Calculated properties

| Compound | Symmetry | Case | Method | Result |
|---|---|---|---|---|
| HfCuYS4 | No. 74 | T = 300 K | r²SCAN | lattice thermal conductivity 2.4 W/(m K); isotopically pure lattice thermal conductivity 2.4 W/(m K); lattice thermal conductivity in 100 nm grains 1.5 W/(m K); lattice thermal diffusivity 1.4 mm²/s; isochoric heat capacity 1.76 MJ/(m³ K); heat capacity weighted anharmonic linewidth percent of frequency 3.6 |
| LaLi3Te3 | No. 148 | - | r2SCAN+rVV10 | rms displacement along one axis at 0 K (Li) 0.097 Å; rms displacement along one axis at 0 K (La) 0.039 Å; rms displacement along one axis at 0 K (Te) 0.043 Å |
| molybdenum trichloride oxide | No. 14 | - | r2SCAN+U+rVV10 and HSE06 | highest polar longitudinal frequency 1058 cm-1 |
| Zn4Pt4La3 | No. 71 | - | r²SCAN | vibrational free energy (50 K) 18 meV/atom; vibrational free energy (100 K) 11 meV/atom; vibrational free energy (200 K) -18 meV/atom; vibrational free energy (298 K) -58 meV/atom; vibrational free energy (600 K) -227 meV/atom; vibrational free energy (1000 K) -511 meV/atom |